Simulation summary

Task: estimate the PET-MAD-S 1.6 (machine-learned potential) result for a neutral Cu vacancy in Ca2IrCuN (space group P4/mmm) (30-atom cell, from the pure elements).
Answer: formation energy -0.31 eV

Q: What does rev-vdW-DF2 give for a neutral Pd vacancy (site 2 of 3) in Ca4RhPd3 (space group P4/mmm) (32-atom cell, from the pure elements) (remark: doubtful: it includes the strain energy of another functional's geometry)?
A: The formation energy is 1.16 eV.

Task: estimate the SevenNet-l3i5 (machine-learned potential) result for the neutral fluorine vacancy in LiRuF6 (space group P312, No. 149) (vs. pure elements, 24 atoms/cell).
Answer: formation energy 3.01 eV

Q: What does HSE06 give for a neutral Ga vacancy (site 4 of 6) in InGa6As3Sb4 (space group Imm2) (28-atom cell, from the pure elements) (remark: doubtful: it includes the strain energy of another functional's geometry)?
A: The formation energy is 3.95 eV.

Q: What does HSE06 give for a neutral C vacancy (next to 5 Hf and 1 Nb) in Hf3NbC4 (space group Cmmm) (32-atom cell, from the pure elements) (remark: doubtful: it includes the strain energy of another functional's geometry)?
A: The formation energy is 1.27 eV.

Task: estimate the r²SCAN result for the neutral aluminum vacancy (next to 4 P) in Al4NP3 (space group Amm2, No. 38) (vs. pure elements, 32 atoms/cell).
Answer: formation energy 4.28 eV

Q: What does AM05 give for a neutral Nb-on-Pd antisite in NbPdGe (space group P-62m) (27-atom cell, from the pure elements) (remark: doubtful: it includes the strain energy of another functional's geometry)?
A: The formation energy is 0.00 eV.

Q: What does HSE06+D3(BJ) give for a neutral Mo-on-Ti antisite in TiMo3S6Se2 (space group Pmm2) (48-atom cell, from the pure elements) (remark: doubtful: it includes the strain energy of another functional's geometry)?
A: The formation energy is 0.74 eV.